DFT results

1. the reaction HCl* → Cl* + H* on Mo(110) precovered with 5.3 Cl per nm², 1.12 nm² cell: rev-vdW-DF2 (remark: the saddle is mainly another motion than the bond's breaking) Cl-H bond length in the transition state (breaking bond) 1.32 Å, modulus of the imaginary harmonic frequency of the transition structure on a rigid slab 239 cm-1, net charge on the adsorbate at the saddle point (Bader partitioning) -0.02 e, ZPE correction to Ea,fwd -0.03 eV
2. CH2-bridged OSG (SiCOH) with CH2 at 25% of the bridging sites (modeled as Si32C16O48H32), reaction Si-C + HCl → Si-Cl + H-C of one molecule with one Si-C bond, a single 1.9 Å bond, picked for its low product energy, between the attacked Si (bound to 1 O, 3 C) and the leaving C (bound to 2 H, 2 Si, angles to the bond 108°, 109°, 117°): r²SCAN+rVV10 (remark: this method missed its lab check on reaction energies; the glass is a bond-switching model) G(products) − G(reactants) at 25 °C with each gas at 1 bar -0.52 eV, G(products) − G(reactants) at 400 °C with each gas at 1 bar 0.02 eV, G(products) − G(reactants) at 900 °C with each gas at 1 bar 0.71 eV
3. hydroxylated bixbyite In2O3(111), with 3.4 bridging OH per nm², reaction O-H* + MoO2Cl2 → O-MoO2Cl* + HCl (first ligand exchange), 1.78 nm² cell: rev-vdW-DF2//r²SCAN+rVV10 (remark: r2SCAN+rVV10 missed its lab check on barriers; a more strongly bound state lies off this path) activation barrier relative to the adsorbed state 0.66 eV, overall energy barrier including desorption (largest rise from any state to a later one) 0.74 eV
4. H2O on the fully C–H terminated 4H-SiC(000-1) surface, intact molecule, surface coverage 1.02 nm^-2: HSE06-D3//r²SCAN+rVV10 (remark: not checked against measurements) E_slab+ads − E_slab − E_ads,free -0.16 eV